vacuum-separated HfO$_2$ (011) slab containing 8 cation planes and constructed from the non-centrosymmetric orthorhombic structure (space group Pca2_1), polar axis c, with 1 × (Cl⁻ added on the positive face and H⁺ added on the negative face) per 37 Å² cell by r2SCAN+rVV10 (remark: not checked against measurements) → diagonal component of the surface stress tensor along the 5.22 Å cell edge (tension positive) -0.22 N/m, surface stress σ$_s$ perpendicular to the 5.22 Å cell vector (negative if compressive) 4.08 N/m, unsigned shear surface stress along the cell's 5.22 Å side 0.09 N/m